Computed values

Within HSE06, a complex of zinc on the aluminum site and carbon on the oxygen site in alpha-Al₂O₃ (space group R3̄c) (charge -1, spin 1, about C1 symmetry, nucleus: Al with 5 O at 1.86 to 1.97 Å and 1 C at 2.07 Å, 2.07 Å from the atom with the most spin) (remark: the isotropic part lacks core polarization) is found to have an aluminum-27 A-tensor principal value closest to zero of 31.6 MHz, an intermediate-magnitude principal component of A(²⁷Al) of 31.9 MHz and an aluminum-27 A-tensor principal value with the largest magnitude of 49.9 MHz.